cubic Na3SbSe4 (space group I-43m), under biaxial strain of +2.4% in the (001) plane, other dimensions fixed / GGA-PBE / average nearest-neighbour interatomic distance 2.758 Å / shortest Sb–neighbor distance in the first coordination shell 2.523 Å / first-shell Sb bond distance (max.) 2.523 Å
AgCuS (space group Cmcm), under biaxial strain of +3% in the (001) plane, other dimensions fixed / GGA-PBE / average nearest-neighbour interatomic distance 2.366 Å / shortest Cu–neighbor distance in the first coordination shell 2.332 Å / first-shell Cu bond distance (max.) 2.402 Å
Sc5GaN6 (space group P3m1), with the lattice vectors of In5GaN6 / r²SCAN / average nearest-neighbour interatomic distance 2.105 Å / average nearest-neighbor distance at the 4-coordinate Sc site 2.145 Å
BaCaHfZrO6 (space group Pmmm), with the lattice vectors of BaPbHfZrO6 / GGA-PBEsol / average nearest-neighbour interatomic distance 2.245 Å / average nearest-neighbor distance at the 12-coordinate Ca site 2.920 Å
Mg3Cd3S4Se2 (space group Cm), +1.12% shear, axes [010] and [001] / GGA-PBEsol / average nearest-neighbour interatomic distance 2.643 Å / shortest Se–neighbor distance in the first coordination shell 2.700 Å / first-shell Se bond distance (max.) 2.783 Å
PtGe2 (space group Pnnm), +3% shear, axes [010] and [100] / GGA-PBE / average nearest-neighbour interatomic distance 2.528 Å / shortest Ge–neighbor distance in the first coordination shell 2.514 Å / first-shell Ge bond distance (max.) 2.581 Å
In5BN4P2 (space group P3m1), under biaxial strain of +2% in the (0001) plane, other dimensions fixed / GGA-PBEsol / average nearest-neighbour interatomic distance 2.095 Å / shortest N–neighbor distance in the first coordination shell 1.542 Å / first-shell N bond distance (max.) 2.215 Å
Cd4HgSe5 (space group I-4m2), under biaxial strain of +3% in the (100) plane, other dimensions fixed / r²SCAN / average nearest-neighbour interatomic distance 2.708 Å / shortest Cd–neighbor distance in the first coordination shell 2.702 Å / first-shell Cd bond distance (max.) 2.722 Å
BaTiO3 (space group P4mm), with the lattice vectors of PbTiO3 / GGA-PBE / average nearest-neighbour interatomic distance 2.052 Å / average nearest-neighbor distance at the 8-coordinate Ba site 2.768 Å
GaAl2B2N5 (space group R3m), with the lattice vectors of InAl2B2N5 / GGA-PBEsol / average nearest-neighbour interatomic distance 1.738 Å / average nearest-neighbor distance at the 4-coordinate Ga site 1.938 Å
AuCu3Sn4 (space group C2/m), +3% shear, axes [010] and [100] / GGA-PBEsol / average nearest-neighbour interatomic distance 2.586 Å / shortest Cu–neighbor distance in the first coordination shell 2.492 Å / first-shell Cu bond distance (max.) 2.801 Å
SnSi2Ge3 (space group Imm2), +2.4% biaxial strain in the (001) plane, other dimensions held / GGA-PBE / average nearest-neighbour interatomic distance 2.501 Å / shortest Sn–neighbor distance in the first coordination shell 2.661 Å / first-shell Sn bond distance (max.) 2.717 Å